Calculated properties

When Y₂Pd₃Ge₂ (C2/m, monoclinic) is calculated with DFT (r2SCAN), the unscreened Drude plasma frequency ħω_p is 3.52 eV, the lowest unscreened intraband plasma energy over electric-field directions is 2.28 eV, the lowest bulk plasmon energy is 14.86 eV, the plasmonic quality factor −ε_1/ε_2 at 633 nm is 0.06, the α_s (opaque sample) is 46 % and the visible light transmittance of a 10 nm film is 30 %.
We ran DFT (r2SCAN) on La₂Pd₅Ga₅ (Pmmm, orthorhombic) and found that its unscreened Drude plasma frequency ħω_p is 4.57 eV, its lowest unscreened intraband plasma energy over electric-field directions is 4.48 eV, its lowest bulk plasmon energy is 13.04 eV, its plasmonic quality factor −ε_1/ε_2 at 633 nm is 0.27, its α_s (opaque sample) is 37 % and its visible light transmittance of a 10 nm film is 34 %.